1. Ta2Li (P2_1/m, #11): DFT-r2SCAN mean distance from the Li site to its 12 nearest neighbours 3.034 Å